Computed values

tetragonal Ni9 Sb1 Zn2 [P4/mmm]
functional: r²SCAN
mean Bader charge on nickel atoms: -0.11 e
mean Bader charge on zinc atoms: 0.32 e
mean Bader charge on antimony atoms: 0.36 e

Ti4VRu3 [Pmmm]
functional: r²SCAN
mean Bader charge on titanium atoms: 1.30 e
mean Bader charge on vanadium atoms: -0.10 e
mean Bader charge on ruthenium atoms: -1.70 e

Ba2BiIr3O12 [C2/m]
functional: r²SCAN
mean Bader charge on barium atoms: 1.68 e
mean Bader charge on bismuth atoms: 2.17 e
mean Bader charge on iridium atoms: 2.17 e
mean Bader charge on oxygen atoms: -1.00 e

tetragonal Cl6 Mg1 Pb2 [P4₂/mnm]
functional: r2SCAN+rVV10
mean Bader charge on lead atoms: 1.36 e
mean Bader charge on magnesium atoms: 1.75 e
mean Bader charge on chlorine atoms: -0.74 e

orthorhombic F6 Rb1 Sc1 Sr1 [Imma]
functional: r²SCAN
mean Bader charge on rubidium atoms: 0.93 e
mean Bader charge on strontium atoms: 1.73 e
mean Bader charge on scandium atoms: 2.23 e
mean Bader charge on fluorine atoms: -0.81 e

HoErO2Se [P21/m]
functional: r²SCAN
mean Bader charge on holmium atoms: 2.11 e
mean Bader charge on erbium atoms: 2.11 e
mean Bader charge on oxygen atoms: -1.40 e
mean Bader charge on selenium atoms: -1.41 e

CaZn2Al2 [P4/nmm]
functional: r²SCAN
mean Bader charge on calcium atoms: 1.37 e
mean Bader charge on zinc atoms: -1.34 e
mean Bader charge on aluminum atoms: 0.65 e

tetragonal Hf1 In9 La2 [P4/mmm]
functional: r²SCAN
mean Bader charge on lanthanum atoms: 1.22 e
mean Bader charge on hafnium atoms: 1.08 e
mean Bader charge on indium atoms: -0.39 e

triclinic Br1 F6 P1 Pb1 [P1]
functional: r²SCAN
mean Bader charge on lead atoms: 1.46 e
mean Bader charge on phosphorus atoms: 3.99 e
mean Bader charge on bromine atoms: -0.55 e
mean Bader charge on fluorine atoms: -0.82 e

orthorhombic Cu2 In2 Ti3 [Cmmm]
functional: r²SCAN
mean Bader charge on titanium atoms: 1.09 e
mean Bader charge on copper atoms: -0.79 e
mean Bader charge on indium atoms: -0.85 e

orthorhombic Cr1 F8 Mn2 Sr1 [Cmmm]
functional: r2SCAN+U
mean Bader charge on strontium atoms: 1.72 e
mean Bader charge on manganese atoms: 1.65 e
mean Bader charge on chromium atoms: 1.62 e
mean Bader charge on fluorine atoms: -0.83 e

cubic Co4 Y1 Zr1 [F4̄3m]
functional: r²SCAN
mean Bader charge on yttrium atoms: 1.46 e
mean Bader charge on zirconium atoms: 1.35 e
mean Bader charge on cobalt atoms: -0.70 e

orthorhombic N3 Nb2 [Pnma]
functional: r²SCAN
mean Bader charge on niobium atoms: 2.27 e
mean Bader charge on nitrogen atoms: -1.51 e

MnGaF5·2H2O [Imma]
functional: r2SCAN+U
mean Bader charge on manganese atoms: 1.67 e
mean Bader charge on gallium atoms: 2.22 e
mean Bader charge on oxygen atoms: -1.26 e
mean Bader charge on hydrogen atoms: 0.64 e
mean Bader charge on fluorine atoms: -0.79 e

orthorhombic As1 Au6 Si1 Sr2 [Pmmn]
functional: r²SCAN
mean Bader charge on strontium atoms: 1.50 e
mean Bader charge on gold atoms: -0.66 e
mean Bader charge on silicon atoms: 1.07 e
mean Bader charge on arsenic atoms: -0.11 e

monoclinic As4 Hf2 Ni1 Pd3 Zr1 [Pm]
functional: r²SCAN
mean Bader charge on hafnium atoms: 1.74 e
mean Bader charge on zirconium atoms: 1.63 e
mean Bader charge on nickel atoms: -0.17 e
mean Bader charge on palladium atoms: -0.48 e
mean Bader charge on arsenic atoms: -0.88 e

trigonal Ba3 Ge2 O8 Zn1 [P3̄m1]
functional: r²SCAN
mean Bader charge on barium atoms: 1.60 e
mean Bader charge on zinc atoms: 1.42 e
mean Bader charge on germanium atoms: 2.37 e
mean Bader charge on oxygen atoms: -1.37 e

orthorhombic Ca4 Ga1 Ni3 [Pmm2]
functional: r²SCAN
mean Bader charge on calcium atoms: 1.29 e
mean Bader charge on nickel atoms: -1.34 e
mean Bader charge on gallium atoms: -1.15 e

Mn2CuZn12 [Pmmm]
functional: r²SCAN
mean Bader charge on manganese atoms: 0.47 e
mean Bader charge on copper atoms: -0.20 e
mean Bader charge on zinc atoms: -0.06 e

hexagonal Ga2 Mn3 Si1 Tm3 [P6̄2m]
functional: r²SCAN
mean Bader charge on thulium atoms: 1.48 e
mean Bader charge on manganese atoms: 0.09 e
mean Bader charge on gallium atoms: -1.60 e
mean Bader charge on silicon atoms: -1.52 e

tetragonal Mn1 Sn1 Sr1 [P4/nmm]
functional: r²SCAN
mean Bader charge on strontium atoms: 1.34 e
mean Bader charge on manganese atoms: 0.34 e
mean Bader charge on tin atoms: -1.68 e

monoclinic Ni1 Pd1 Sc1 [C2/m]
functional: r²SCAN
mean Bader charge on scandium atoms: 1.56 e
mean Bader charge on nickel atoms: -0.65 e
mean Bader charge on palladium atoms: -0.90 e

monoclinic Cl5 H1 Np1 [C2/c]
functional: r2SCAN+rVV10
mean Bader charge on neptunium atoms: 2.31 e
mean Bader charge on hydrogen atoms: 0.43 e
mean Bader charge on chlorine atoms: -0.55 e

tetragonal Ag1 Ca2 Sb1 [P4/mmm]
functional: r2SCAN+rVV10
mean Bader charge on calcium atoms: 1.35 e
mean Bader charge on silver atoms: -1.05 e
mean Bader charge on antimony atoms: -1.65 e

YMn2PaO8 [C2]
functional: r2SCAN+U
mean Bader charge on yttrium atoms: 2.27 e
mean Bader charge on manganese atoms: 2.01 e
mean Bader charge on protactinium atoms: 3.00 e
mean Bader charge on oxygen atoms: -1.16 e

tetragonal Al6 Nb1 Ti1 [P4/mmm]
functional: r²SCAN
mean Bader charge on titanium atoms: 0.90 e
mean Bader charge on niobium atoms: -0.48 e
mean Bader charge on aluminum atoms: -0.07 e

monoclinic In2 Te6 Zr3 [C2/m]
functional: r2SCAN+rVV10
mean Bader charge on indium atoms: 0.62 e
mean Bader charge on zirconium atoms: 1.64 e
mean Bader charge on tellurium atoms: -1.03 e

orthorhombic B2 Fe4 Y1 [Cmmm]
functional: r²SCAN
mean Bader charge on yttrium atoms: 1.70 e
mean Bader charge on iron atoms: 0.07 e
mean Bader charge on boron atoms: -0.99 e

tetragonal Al1 Ca2 Ge4 Pt3 [P4̄m2]
functional: r²SCAN
mean Bader charge on calcium atoms: 1.44 e
mean Bader charge on platinum atoms: -1.31 e
mean Bader charge on aluminum atoms: 1.68 e
mean Bader charge on germanium atoms: -0.16 e

cubic Ge1 Li4 [P2₁3]
functional: r²SCAN
mean Bader charge on lithium atoms: 0.84 e
mean Bader charge on germanium atoms: -3.37 e

CePa4O10 [I4/mmm]
functional: r²SCAN
mean Bader charge on cerium atoms: 2.16 e
mean Bader charge on protactinium atoms: 2.77 e
mean Bader charge on oxygen atoms: -1.32 e

Zr7Ru3 [P63mc]
functional: r²SCAN
mean Bader charge on zirconium atoms: 1.01 e
mean Bader charge on ruthenium atoms: -2.36 e